Computed values

Task: estimate the HSE06 hybrid DFT result for Ge2O3 in R-3.
Answer: calculated energy gap 4.04 eV